Computed values

Formula & Symmetry & Case & Theory & Remark & (2+/0) thermodynamic transition level above the valence band edge [eV] & (2+/0) thermodynamic transition level below the conduction band edge [eV] & (0/2−) thermodynamic transition level above the valence band edge [eV] & (0/2−) thermodynamic transition level below the conduction band edge [eV] \\
\hline
Al2GeSe & I-42d & Ge vacancy & DD-RSH-CAM & further charges may be stable & 0.43 & 1.46 & 1.24 & 0.65 \\